Calculated properties

PET-OMAD-S (machine-learned potential) run on Sr₂HfAlO₆ (Fm3̄m), neutral aluminum-site vacancy, 40-atom cell, from the pure elements finished: defect formation energy = 13.65 eV
MS0 run on Sc₃Te₄ (Pbam), neutral scandium-site vacancy (site 2 of 2), 28-atom cell, Sc-rich (remark: doubtful: it includes the strain energy of another functional's geometry) finished: defect formation energy = 1.87 eV
MACE-MPA-0 (machine-learned potential) run on Na₃MoCl₆ (P3̄1c), neutral chlorine-site vacancy, 40-atom cell, from the pure elements finished: defect formation energy = 3.06 eV
MACE-MPA-0 (machine-learned potential) run on Mg₈LaZn₄ (I4/mmm), neutral hydrogen interstitial defect, 52-atom cell, from the pure elements finished: defect formation energy = -0.29 eV
r2SCAN+rVV10 run on TaFe₄Al₃ (P4/mmm), neutral tantalum-on-aluminum antisite (next to 5 Al, 8 Fe and 1 Ta), 32-atom cell, from the pure elements (remark: doubtful: it includes the strain energy of another functional's geometry) finished: defect formation energy = -0.46 eV
DFT (PBEsol) run on Ge₄SeTe₃ (Pm), neutral tellurium-site vacancy (site 2 of 2), 32-atom cell, from the pure elements finished: defect formation energy = 2.07 eV
DFT-LDA run on Mn₂AgAl₃ (P4/mmm), neutral aluminum-on-manganese antisite, 24-atom cell, from the pure elements (remark: doubtful: it includes the strain energy of another functional's geometry) finished: defect formation energy = 0.38 eV
optB86b-vdW run on TiWMoAl (F4̄3m), neutral aluminum-site vacancy, 32-atom cell, from the pure elements (remark: doubtful: it includes the strain energy of another functional's geometry) finished: defect formation energy = 1.84 eV
r2SCAN meta-GGA run on Ca₂TiVO₆ (C2/m), neutral titanium-site vacancy, 40-atom cell, from the pure elements finished: defect formation energy = 7.70 eV
DFT (PBEsol) run on V₆AlGe (Pm3̄), neutral vanadium-on-germanium antisite, 32-atom cell, from the pure elements finished: defect formation energy = 1.14 eV
BLYP+D3 run on CsRbLi₂Se₂ (P4mm), neutral selenium-site vacancy (site 2 of 2), 48-atom cell, from the pure elements (remark: doubtful: it includes the strain energy of another functional's geometry) finished: defect formation energy = 5.82 eV
BEEF-vdW run on MgZr₃N (Pm3̄m), neutral nitrogen-site vacancy, 35-atom cell, from the pure elements finished: defect formation energy = 4.09 eV